Calculated properties

PW6B95-D3(BJ)//ωB97X-D3(BJ) predicts that the homogeneous gas reaction in which SiH3OCH3 and BH3 swap ligands to yield SiH4 and BH2OCH3 (remark: not checked against measurements) has a molar reaction enthalpy ΔrH at T = 298 K of -77.4 kJ mol⁻¹.
B3LYP-D4/C-PCM gives the wet-etch reaction in which liquid water breaks the Si-Si bond of silicon modeled as a Si(OH)3-SiF3 cluster (+3 explicit H2O, pure H2O, associative) (remark: this method missed its lab check) a free energy rise between the two structures that determine the ωB97M-V barrier (25 °C) of 53.8 kJ mol⁻¹.
PBEsol on HSE06 geometries gives a substitutional Pt atom complexed with a substitutional S atom (Pt_Si–S_Si) in diamond cubic Si (charge 0, spin 1, about C3v symmetry, nucleus: Pt with 3 Si at 2.32 to 2.33 Å and 1 S at 2.42 Å, part of the defect and with the most spin) (remark: transition-metal guests' couplings missed their lab check; the ground state is unsure; a mean over unlike nuclei or directions; not a gapped ground state in this method; sensitive to the k-mesh; much of the isotropic part may be the PAW potential's error; rough, as it's sensitive to the k-mesh; the orbital term is left out, and may be large) a ¹⁹⁵Pt isotropic hyperfine constant of -61.0 MHz.
rev-vdW-DF2 predicts that the reaction Al(N(CH3)2)2(EtCp)* → Al(N(CH3)2)(EtCp)* + N(CH3)2* on Al/Ru-terminated RuAl(110) (remark: this method missed its lab check) has a TS energy vs. gas-phase reactant of -2.95 eV.
r2SCAN molecular dynamics gives a primary knock-on arsenic atom in AlAs (F-43m) (4 Al nearest neighbours, 144-atom supercell at 0 K, initial velocity ~3° from [-1-1-1] and 3° from the vector to one of those neighbours, aimed to miss the Al atom 2.5 Å ahead by 0.1 Å) (remark: not checked against measurements; from the kinematics of one head-on collision with a free atom) a kinematic threshold energy Eth of incident Xe ions for any lasting lattice damage of 12.3 eV and a threshold electron energy for any lasting knock-on damage of 301 keV.
r2SCAN predicts that Ru substituting for Si at the (113) twin boundary in C54 TiSi2 (one solute atom per 0.72 nm², with a the shortest axis and c the longest) (remark: not checked against measurements; the fracture surfaces are metastable) has a ΔW_sep per solute atom (Rice-Wang), solute at the most stable site of either fracture surface, negative for embrittlement of 0.39 eV, a solute-induced change in work of separation, with the solute at its most stable site on either fracture surface of 0.09 J/m2 and a free-surface segregation energy ΔE_seg^FS in TiSi2, relative to the solute on a substitutional bulk site, for the most stable site on either fracture surface (negative = segregation favored) of -2.05 eV.
r2SCAN predicts that Zn2SnO4 (P4122) with In on 12.5% of the Zn sites (3.1×10²¹ cm⁻³) (periodic array of neutral dopants, site beside 4 O, at the undoped r2SCAN lattice, site symmetry 2, no spin-orbit coupling) (remark: the same calculation in HSE06 missed its lab check; another form is close in energy, and other methods may prefer it) has a cc component of the optical mass tensor for undoped host bands rigidly filled to the same electron density of 0.580 m0 and an in-plane (⊥ c) electron optical mass for the rigid-band host at equal carrier concentration of 0.596 m0.
B3LYP-D4/C-PCM gives Int-1 in the proton-assisted (H3O⁺) aqueous hydrolysis of the Si-N bond in the silicon nitride model SiF3-NHSiH3 (4 further explicit waters, etchant at 1 mol/L, associative path; at this point: adduct) a Si–N distance to the leaving group of 1.736 Å, a new-bond length d(Si–O) of 1.758 Å and an angle between the newly formed bond and the leaving-group bond of 119 °.
r2SCAN+rVV10 predicts that bare TiO2-terminated tetragonal SrTiO3(001) after adsorption of 7.4 HCl per nm² (surface unit cell of 1.21 nm²) (remark: a rebuilt layer, which a real surface needn't reach; from a provisional projection) has a mean ICOHP of the intact back bonds to Sr, Ti before the modification (surface O bonded to 1 H of the added atoms) of -2.65 eV and a mean ICOHP of the intact back bonds to Sr, Ti after the modification (surface O bonded to 1 H of the added atoms) of -1.61 eV.
r2SCAN+rVV10 gives the reaction O-SnMe(NMe2)2* + H2O → O-SnMe(NMe2)(OH)* + HNMe2 (co-reactant's ligand exchange; following O-H* + SnMe(NMe2)3 → O-SnMe(NMe2)2* + HNMe2; the grafted Sn is bonded to one O and one OH of the surface) on hydroxylated wurtzite ZnO(0001), with 5.6 bridging OH per nm² (1.08 nm² cell) (remark: the polar slab has an unscreened field; the reference surface relaxed to a lower form; the surface rearranged as it relaxed) a ZPVE correction to the energy barrier, referenced to an intermediate of -0.07 eV, a zero-point vibrational energy (ZPVE) correction to the TS energy, relative to the separated reactants of 0.12 eV, a change in the pre-reaction adsorption energy on including ZPE of 0.13 eV and a ZPE(separated products) − ZPE(separated reactants) of 0.16 eV.
r2SCAN predicts that La substituting for Al, with H added, near the a-Al2O3/a-InGaZnO4 interface (distance from interface 1 into the amorphous Al2O3: 1.1 Å) (remark: one site in one model; includes a wider rearrangement of the stack; not checked against measurements) has a ΔE_pass relative to H2 molecules, EF at mid-gap of a-InGaZnO4 (negative = exothermic) of -1.65 eV.
RPBE//rev-vdW-DF2 gives Ni(CO) adsorbed on a silicon-terminated NiSi2(111) slab precovered with 15.6 nickel atoms per nm² (1.15 nm² surface supercell) (remark: the same calculation in rev-vdW-DF2 missed its lab check on clean surfaces) a formation energy referenced to solid Ni and gas-phase CH4, H2O and H2 of 1.62 eV and a change in adsorption energy relative to the clean surface (positive = weaker binding) of 0.56 eV.
r2SCAN+rVV10 predicts that the reaction CH3* + H* → CH4(g) (recombinative desorption) at two top atoms that face each other across a trough (In-CH3 and N-H) on otherwise clean InN(10-10) (1.61 nm² cell) has a R(C-H) in the transition-state geometry, new bond of 1.36 Å, a d(In–C) at the TS (bond cleaved) of 2.48 Å, a d(N–H) at the TS (bond cleaved) of 1.40 Å and a lower bound on the imaginary vibrational wavenumber of the transition state of 1374 cm^-1.
r2SCAN predicts that O incorporated on the C sublattice complexed with Ti incorporated on the Si sublattice (O_C–Ti_Si) in 4H-SiC (4H polytype, charge state -1, point group Cs) has an average O–Si bond length over 2 bonds to the defect O of 1.686 Å and a net integrated spin magnetization of 1 μB.
optB86b-vdW on r2SCAN geometries gives vacancy-mediated migration of Ge in RuSi (Pm-3m) (Ru-site species + V_Ru pair, chemical-potential range cut off by elemental precipitation or spontaneous vacancies, stability against other compounds not imposed) (remark: the same calculation in r2SCAN missed its lab check; may not be converged with the cell's size; an upper bound; diffusion in real samples may be far faster) an Ea for diffusion, equilibrium cv, Ru-rich of 3.90 eV and an Ea for diffusion, equilibrium cv, Si-rich of 3.30 eV.
r2SCAN+rVV10//rev-vdW-DF2 gives H transfer from adsorbed CHCHCHCHCCHCH to the Ni/Si-terminated NiSi(010) surface (unit cell with b < a < c) to give CHCHCCHCHCHC* and H* (remark: the same calculation in rev-vdW-DF2 missed its lab check) an activation barrier relative to the adsorbed reactant of 1.18 eV.